Q: What does HISS give for Ge on Ga's site with added H near the interface of SiO2 on the polar faces of GaN (3.2 Å into the GaN from interface 1, the Ga face, (0001), of GaN against SiO2) (remark: one site in one model; the same calculation in HSE06 missed its lab check)?
A: The (+2/+1) charge transition level above the VBM of GaN is 2.88 eV and the (+1/0) charge transition level above the VBM of GaN is 3.82 eV.

Q: What does HSE06 give for an O vacancy with 2 N in place of 2 O beside it near the interface of Al2O3 on GaN(0001) (amorphous Al2O3 on GaN(0001) (Ga face), interface no. 1, 0.8 Å from the interface into the Al2O3) (remark: one site in one model; involves a charge at which two N have bonded as N2 or its anion; the defect moves or rebonds away from this site; includes a wider rearrangement of the stack; this method missed its lab check)?
A: The (+4/+3) charge transition level above the VBM of GaN is 1.06 eV and the (+3/0) charge transition level above the VBM of GaN is 1.22 eV.